| Formula | Symmetry | Case | Functional | max. power factor/τ (T = 300 K) [×10¹⁰ W/(m K² s)] | max. power factor/τ (T = 600 K) [×10¹⁰ W/(m K² s)] | max. power factor/τ (T = 900 K) [×10¹⁰ W/(m K² s)] |
|---|---|---|---|---|---|---|
| MoO2Cl2·H2O | Pmn21, No. 31 | conduction electrons | HSE06 + spin-orbit coupling | 22 | 34 | 42 |
| copper zinc tin sulfide Cu2ZnSnS4 | P-42c, No. 112 | hole carriers | HSE06 + spin-orbit coupling | 17 | 41 | 62 |